Q: What does HISS give for Mg3Cd5C4 [P-43m] (remark: doubtful: the cell and its end members may not have kept one structure)?
A: The Mg₂C–Cd₂C mixing energy (Fm3̄m endmembers as reference) is -23.14 meV/atom.